Calculated properties

- Mn solute at the bcc Mo Σ3 (110) twist boundary, substitutional solute on the Mo site, 1.19 atoms nm⁻²: PBEsol + Landauer transport (remark: the same calculation in r2SCAN missed its lab check on pure metals' clean boundaries; the functionals differ widely on the added resistance; what a magnetic solute adds depends strongly on the functional; the functionals differ on the solute's moment; may not be converged) excess specific resistance relative to the clean boundary 0.058 fΩ m², AR 0.799 fΩ m², mean electron reflection probability 48.9 %, Landauer conductance per unit area 0.6119 ×10¹⁵ S/m²